DFT results

At the PBE level, ordered Ga0.25Al0.75As (Cm) shows a m_e* of 0.13 m₀.
At the PBE+D3 level, the lead tin oxide PbSnO2 (P4mm) (uniaxial strain ∥ [001]: -1%) shows a m_e* of 0.27 m₀.
At the PBE level, the cadmium scandium oxide CdSc2O4 (Fd-3m) shows a m_e* of 0.35 m₀.
At the PBE+D3(BJ) level, Zn2PI (P3m1) shows a m_e* of 0.18 m₀.
At the PBEsol level, ordered Mg2Ge0.5Sn0.5O4 (P3m1) shows a m_e* of 0.36 m₀.
At the revPBE+D3(BJ) level, SnGeSi2O8 (Pmmm) (+1.5% uniaxial strain along [010], other dimensions held) shows a m_e* of 0.27 m₀.
According to r2SCAN+D3(BJ), CaCO3 (Pnma) has a m_e* of 1.31 m₀.
At the PBEsol level, LaYTaNbO8 (P2) shows a m_e* of 2.12 m₀.
According to r²SCAN, Sr3Mn2O8 (R-3m) has a m_e* of 1.71 m₀.
According to PBEsol, Sn3SiGe5C9 (P31m) (-2% equibiaxial strain in (0001)) has a m_e* of 0.32 m₀.
At the LDA level, α-Sr3P2O8 (R-3m) shows a m_e* of 0.45 m₀.
According to PBE+D3, Mg4CBr4 (I4/mmm) (under 3 GPa) has a m_e* of 0.15 m₀.
At the PBE level, Li2AgAlN2 (Pmn21) (at 6 GPa) shows a m_e* of 0.32 m₀.
According to PBE, YTaO4 (P-4m2) (at 1.5 GPa) (remark: doubtful) has a m_e* of 0.67 m₀.
At the PBE level, the potassium tin sulfide K4SnS4 (P-43m) ((001) biaxial strain, ε_∥ = +1.5%, ε_⊥ = 0) shows a m_e* of 0.41 m₀.
According to optB88-vdW, a two-dimensional crystal of ZrSSe (in-plane ε_xx = ε_yy = +1%) has a m_e* of 0.48 m₀.
At the PBE level, the silver bismuth fluoride AgBiF4 (Cmmm) shows a m_e* of 0.79 m₀.
At the PBEsol level, the barium hafnium zirconium oxide Ba3HfZr2O9 (P4/mmm) (under 3 GPa) shows a m_e* of 0.47 m₀.
At the PBE level, B1 strontium monoxide shows a m_e* of 0.52 m₀. As measured, SrO (Fm-3m) has an electron mass of 0.77 m_e (polaron, Hall mobility).
At the AM05 level, Rb12IClBr10 (C2/m) (under 4.5 GPa) shows a m_e* of 0.30 m₀.
According to PBE, the indium gallium aluminum phosphide InGa3Al2P6 (Pm) (remark: doubtful) has a m_e* of 0.21 m₀.
At the PBE level, LuTeF (R-3m) shows a m_e* of 0.35 m₀.
According to PBE+D3(BJ), ordered In0.125Ga0.875Se0.875S0.125 (P3m1) (uniaxial strain ∥ [11-20]: +2%) has a m_e* of 0.10 m₀.
According to r²SCAN, a sheet of GaTe (on the lattice of GaSe) has a m_e* of 0.28 m₀.
According to optB88-vdW, SnSi2O6 (C222) has a m_e* of 0.62 m₀.
At the PBE level, ordered Mg0.25Cd0.5Hg0.25Se (Pmm2) (uniaxial strain ∥ [010]: +3%) shows a m_e* of 0.06 m₀.
At the r2SCAN+rVV10 level, Na2TeCl3Br3 (R3m) shows a m_e* of 0.46 m₀.
At the PBE+D3(BJ) level, α-gallium(III) phosphate (+2.4% equibiaxial strain in (0001)) shows a m_e* of 0.52 m₀.
According to PBE, ordered Sn0.75Si0.25C (P-43m) has a m_e* of 2.27 m₀.
According to optB88-vdW, HfTiO4 (Pmmn) (at 2 GPa) has a m_e* of 0.95 m₀.
According to PBEsol, Zr2N2S (P63/mmc) has a m_e* of 0.42 m₀.
According to LDA, TiZr2O6 (Immm) (remark: doubtful) has a m_e* of 2.10 m₀.